{"formula": "ZnBeSe2", "sg": "Pmc21", "xc": "r2SCAN+rVV10", "ρ_calc [g cm⁻³]": 4.91, "energy relative to the most stable decomposition products [meV per atom]": 22, "E_coh per atom [eV atom⁻¹]": 3.61}
{"formula": "CsRb3V4F12", "sg": "P63/mmc", "xc": "r2SCAN+U", "ρ_calc [g cm⁻³]": 4.45, "energy relative to the most stable decomposition products [meV per atom]": 13}
{"formula": "thallium(I) tungstate", "sg": "I4/mmm", "xc": "r2SCAN meta-GGA", "ρ_calc [g cm⁻³]": 9.43, "energy relative to the most stable decomposition products [meV per atom]": 83, "E_coh per atom [eV atom⁻¹]": 5.04, "experiment": "Tl2WO4 (hexagonal): density 7.854 g/cm³"}
{"formula": "AgZn2GaTe4", "sg": "I-42m", "xc": "r2SCAN+rVV10", "ρ_calc [g cm⁻³]": 5.83, "energy relative to the most stable decomposition products [meV per atom]": 4, "E_coh per atom [eV atom⁻¹]": 2.84}
{"formula": "K4LaBi3S8", "sg": "R-3m", "xc": "r2SCAN+rVV10", "ρ_calc [g cm⁻³]": 4.54, "energy relative to the most stable decomposition products [meV per atom]": 13, "E_coh per atom [eV atom⁻¹]": 3.76}
{"formula": "CoNi3Pt2", "sg": "C2/m", "xc": "r2SCAN meta-GGA", "ρ_calc [g cm⁻³]": 13.85, "energy relative to the most stable decomposition products [meV per atom]": 44, "E_coh per atom [eV atom⁻¹]": 5.08, "DOS at the Fermi level [per eV per atom]": 0.83}
{"formula": "Be5TiN4", "sg": "Pbcm", "xc": "r2SCAN meta-GGA", "ρ_calc [g cm⁻³]": 3.46, "energy relative to the most stable decomposition products [meV per atom]": 97, "E_coh per atom [eV atom⁻¹]": 5.49}
{"formula": "perovskite CeRhO3", "xc": "r2SCAN+U", "ρ_calc [g cm⁻³]": 7.84, "energy relative to the most stable decomposition products [meV per atom]": 112, "DOS at the Fermi level [per eV per atom]": 0.50}
{"formula": "BaW6O12", "sg": "I4/m", "xc": "r2SCAN meta-GGA", "ρ_calc [g cm⁻³]": 10.31, "energy relative to the most stable decomposition products [meV per atom]": 81, "E_coh per atom [eV atom⁻¹]": 6.56}
{"formula": "Lu2In4O9", "sg": "P63cm", "xc": "r2SCAN meta-GGA", "ρ_calc [g cm⁻³]": 7.83, "energy relative to the most stable decomposition products [meV per atom]": 60, "E_coh per atom [eV atom⁻¹]": 5.35}
{"formula": "A15 tungsten", "case": "spin polarization neglected", "xc": "r2SCAN meta-GGA", "ρ_calc [g cm⁻³]": 18.92, "E_coh per atom [eV atom⁻¹]": 7.86, "DOS at the Fermi level [per eV per atom]": 0.302, "experiment": "W (Im-3m): cohesive energy 8.67 eV per atom (298 K); W (β (A15), Pm-3n): density 19 g/cm³"}
{"formula": "calcium orthogermanate", "sg": "Pbca", "xc": "r2SCAN meta-GGA", "ρ_calc [g cm⁻³]": 4.41, "energy relative to the most stable decomposition products [meV per atom]": 95, "E_coh per atom [eV atom⁻¹]": 5.48, "experiment": "Ca2GeO4 (α): density 3.62 g/cm³"}
{"formula": "Co4Ge3As", "sg": "R3", "xc": "r2SCAN meta-GGA", "ρ_calc [g cm⁻³]": 8.93, "energy relative to the most stable decomposition products [meV per atom]": 178, "E_coh per atom [eV atom⁻¹]": 4.14, "DOS at the Fermi level [per eV per atom]": 0.46}
{"formula": "Mo15Sn2Bi2", "sg": "P4/mmm", "xc": "r2SCAN+rVV10", "ρ_calc [g cm⁻³]": 9.96, "energy relative to the most stable decomposition products [meV per atom]": 22, "E_coh per atom [eV atom⁻¹]": 5.35, "DOS at the Fermi level [per eV per atom]": 0.51}
{"formula": "NiHg3", "sg": "Cmmm", "xc": "r2SCAN meta-GGA", "ρ_calc [g cm⁻³]": 12.90, "E_coh per atom [eV atom⁻¹]": 1.40, "DOS at the Fermi level [per eV per atom]": 0.485}
{"formula": "scandium sesquisulfide", "sg": "Cm", "xc": "r2SCAN+rVV10", "ρ_calc [g cm⁻³]": 2.94, "energy relative to the most stable decomposition products [meV per atom]": 45, "E_coh per atom [eV atom⁻¹]": 5.70, "experiment": "Sc2S3 (Fddd): cohesive energy 5.71 eV per atom (heats of formation); Sc2S3 (orthorhombic, Fddd): density 2.91 g/cm³ (298 K)"}
{"formula": "LiLaO2", "sg": "P21/c", "xc": "DFT (PBEsol)", "ρ_calc [g cm⁻³]": 5.77, "energy relative to the most stable decomposition products [meV per atom]": 3}
{"formula": "BiCu2SbS4", "sg": "P3m1", "xc": "r2SCAN+D4", "ρ_calc [g cm⁻³]": 5.85, "energy relative to the most stable decomposition products [meV per atom]": 76}
{"formula": "NaSc2Nb4Co", "sg": "P4/nmm", "xc": "r2SCAN meta-GGA", "ρ_calc [g cm⁻³]": 5.54, "energy relative to the most stable decomposition products [meV per atom]": 69, "E_coh per atom [eV atom⁻¹]": 4.95, "DOS at the Fermi level [per eV per atom]": 0.85}
{"formula": "Zr5Pd5Cu2Au8", "sg": "P2/c", "xc": "r2SCAN meta-GGA", "ρ_calc [g cm⁻³]": 13.18, "energy relative to the most stable decomposition products [meV per atom]": 33, "E_coh per atom [eV atom⁻¹]": 4.81, "DOS at the Fermi level [per eV per atom]": 0.37}
{"formula": "Ti4GaGe3Sb3Te", "sg": "P4/nmm", "xc": "r2SCAN meta-GGA", "ρ_calc [g cm⁻³]": 7.09, "energy relative to the most stable decomposition products [meV per atom]": 71, "E_coh per atom [eV atom⁻¹]": 4.05, "DOS at the Fermi level [per eV per atom]": 0.45}
{"formula": "TiV2C3", "sg": "C2/m", "xc": "r2SCAN meta-GGA", "ρ_calc [g cm⁻³]": 5.55, "energy relative to the most stable decomposition products [meV per atom]": 44, "E_coh per atom [eV atom⁻¹]": 6.83, "DOS at the Fermi level [per eV per atom]": 0.46}
{"formula": "Sr4MgV3O13", "sg": "P21/m", "xc": "r2SCAN+U", "ρ_calc [g cm⁻³]": 3.95, "energy relative to the most stable decomposition products [meV per atom]": 83}
{"formula": "Sr9Bi2Te6", "sg": "P21/c", "xc": "r2SCAN+rVV10", "ρ_calc [g cm⁻³]": 4.98, "energy relative to the most stable decomposition products [meV per atom]": 40, "E_coh per atom [eV atom⁻¹]": 3.93}